Simulation summary

W3P in C2, S substituting for P, 1 in 8; SOGGA; ΔE$_{sub}$ 1.32 eV